Computed values

| formula | case | method | remark | p contribution to the site's PAW-sphere spin magnetisation [electrons] |
|---|---|---|---|---|
| monoclinic hafnia | complex formed by a N-for-O substitution and a Ta-for-Hf substitution, charge +1, spin 1/2, on the O site with 3 Hf at a mean 2.08 Å, about C1 symmetry, nucleus: O with 1 Ta at 2.17 Å and 3 Hf at 2.18 to 2.29 Å, 2.85 Å from the atom with the most spin | HSE | this charge is never the stable one | 0.017 |